BiSb3S6 (R3m) / PBE+D3 / V/N 24.9 Å3/atom
BInN3Sc (P-3m1) / DFT-PBEsol (remark: doubtful: it includes the strain energy of another functional's geometry) / formation energy per atom -0.15 eV/atom
rutile-type O2Rh, +2.25% [110] uniaxial strain / PET-OMat-S (machine-learned potential) / V/N 10.8 Å3/atom
In2AlAsSb2 (P3m1), at 2 GPa / PW91 / calculated band gap E_g 0.00 eV